DFT results

| formula | space group | system | functional | remark | result |
|---|---|---|---|---|---|
| W3GeSi5 | Fmm2, no. 42 | (010) surface plane, t_film = 13.7 Å | DFT (PBEsol) | - | surface energy σ 2.58 J m-2 |
| Sn3SiS8 | - | neutral S vacancy (site 3 of 3) in a sheet, 24-atom cell | HSE06@PBE | doubtful | E_vac − E_CBM 5.00 eV |
| umangite (Cu3Se2) | - | (100) surface plane, t_film = 12.5 Å | DFT (PBEsol) | - | vacuum work function 5.48 eV |
| RhCuF8 | Imm2 | (100) surface, 9.3 Å film | r2SCAN+rVV10 | - | vacuum work function 8.92 eV |